First-principles data

Task: estimate the DFT-PBE result for an ultrathin sheet of germanium(II) selenide.
Answer: IP 4.53 eV

Task: estimate the PBE+U result for NiBa2SbO6 in Fm-3m.
Answer: formation enthalpy -2.27 eV atom⁻¹

Task: estimate the DFT-PBE result for TaAlCa2O6 in I4/m.
Answer: calculated E_g^dir 4.071 eV

Q: What does DFT-PBEsol give for W3Ta2 in C2/m?
A: The mean bond length between the Ta site and its 14 nearest neighbours is 2.963 angstrom.

Q: What does HSE06@PBE give for yttrium sesquioxide in Pbcn?
A: The calculated electronic band gap is 6.17 eV.
Experimentally, Y2O3 (Ia-3) has a band gap of 5.6 eV (approximate).

Q: What does DFT-PBEsol give for an ultrathin sheet of ZrHfS4 (under an in-plane biaxial strain of +1%)?
A: The E_vac − E_CBM is 5.26 eV.

Task: estimate the DFT-PBEsol result for Pd2CuAl in P-6m2 (at 4 GPa).
Answer: cell volume per atom 13.5 Å³/atom

Task: estimate the PET-OMat-S (machine-learned potential) result for In4PAsSb2 in I-4.
Answer: lowest optical phonon frequency at Γ (imaginary shown as negative) 45.80 cm⁻¹

Q: What does rSCAN give for NaSn in P4/mmm?
A: The density of states N(E) averaged over approximately E_F ± 0.2 eV is 0.428 states/eV per atom and the Fermi velocity averaged over the Fermi surface is 10.06 10⁵ m/s.

Q: What does MACE-MPA-0 (machine-learned potential) give for Li2NaTe3 in P-62m?
A: The formation enthalpy is -0.72 eV atom⁻¹.

Q: What does MACE-MPA-0 (machine-learned potential) give for PdFe2Ru in P4/mmm (remark: not the ground state)?
A: The VRH shear modulus G is 44.64 GPa, the VRH Young's modulus is 123.0 GPa, the C11 is 185.4 GPa, the C12 is 169.3 GPa, the C13 is 159.0 GPa and the C33 is 168.1 GPa.

Q: What does Stillinger-Weber (force field) give for HgZn3S3Se in Pm (remark: without LO-TO splitting)?
A: The top zone-centre optical mode is 449 cm⁻¹.

Q: What does DFT-PBEsol give for ZnN2O6 in Pa-3 (+1.5% strain applied along the [111] axis)?
A: The length of lattice vector a is 7.500 angstrom, the mass density is 2.982 g/cm^3, the average nearest-neighbor distance is 1.350 angstrom, the smallest first-neighbour distance of nitrogen is 1.254 angstrom, the longest center-to-vertex distance in the N coordination polyhedron is 1.255 angstrom and the average lateral strain is -0.423 %.

Q: What does PET-OMat-S (machine-learned potential) give for Co2Ti in Fd-3m (cell parameters taken from ZrCo2)?
A: The lowest optical phonon frequency at Γ (imaginary shown as negative) is 79.90 cm⁻¹.

Task: estimate the DFT-PBE result for zirconium diphosphide in P6/mmm (remark: doubtful: it includes the strain energy of another functional's geometry).
Answer: formation enthalpy -0.37 eV atom⁻¹

Q: What does EAM (force field) give for Al2CuAg in P2/m (under biaxial strain of -2.4% in the (001) plane) (remark: doubtful: it relaxed to a cell whose proportions differ from the given one's by over 8%)?
A: The strain-induced change in total energy is 12.52 meV per atom and the ⟨σ_∥⟩ (tension positive) is -5.531 GPa.